OFR2 run on Pt2 Te3 in C2/m, No. 12 finished: density of states within about 0.4 eV of the Fermi energy = 0.307 states/eV per atom
r²SCAN+SOC run on Mo5 Ta3 in Cmmm, No. 65, Mo_Ta^0 defect (site 1 of 2), 32 atoms/cell finished: density of states within about 0.4 eV of the Fermi energy = 0.522 states/eV per atom
r²SCAN run on Cu2 P3 Zr2 in P-1, No. 2, V_Cu^0 defect (6-fold site), 28 atoms/cell finished: density of states within about 0.4 eV of the Fermi energy = 0.333 states/eV per atom
HSE06 run on Ag5 Al1 in Cmmm, No. 65 finished: density of states within about 0.4 eV of the Fermi energy = 0.259 states/eV per atom
PBEsol run on Cu2 La4 O1 in I4/mmm, No. 139, V_O^0 defect, 35 atoms/cell finished: density of states within about 0.4 eV of the Fermi energy = 0.912 states/eV per atom
HSE06 run on Ag3 Ba4 Cu1 in Pmm2, No. 25, V_Ba^0 defect (next to 7 Ag), 32 atoms/cell finished: density of states within about 0.4 eV of the Fermi energy = 0.617 states/eV per atom
r²SCAN+rVV10 run on B20 nickel monosilicide finished: density of states within about 0.4 eV of the Fermi energy = 0.324 states/eV per atom
PBEsol run on Sn2Ge5C in Pm, neutral C interstitial, 32-atom cell finished: density of states within about 0.4 eV of the Fermi energy = 0.203 states/eV per atom
r²SCAN+SOC run on W2Mo4C5Si in P3m1 finished: density of states within about 0.4 eV of the Fermi energy = 0.321 states/eV per atom
PBEsol run on Y2Ga2Se in R-3m, S substituting for Se, 1 in 7 finished: density of states within about 0.4 eV of the Fermi energy = 0.244 states/eV per atom
HSE06+D3(BJ) run on ordered SnS1.5Te0.5 in P3m1, No. 156, V_S^0 defect (site 5 of 6), 48 atoms/cell finished: density of states within about 0.4 eV of the Fermi energy = 0.156 states/eV per atom
BEEF-vdW run on Zr4PtGa in I422, Ta substituting for Zr, 1 in 16 finished: density of states within about 0.4 eV of the Fermi energy = 1.099 states/eV per atom